Computed values

formula, system, functional, remark, shortest W–W bond [Å], maximum bond distance r_max(W–W) [Å], surface–adsorbate W–Cl bond length [Å], surface–adsorbate W–Si bond length [Å]
bare W(110), "surface W atom (bonded to 10 W, and to Cl and Si of the adsorbate; 0.1 Å above the adsorbate-free surface's top heavy atom) beside intact adsorbed SiH2Cl2, coverage 0.88 per nm²", r2SCAN+rVV10, "at best metastable, as a reacted form is lower", 2.71, 3.21, 2.61, 2.88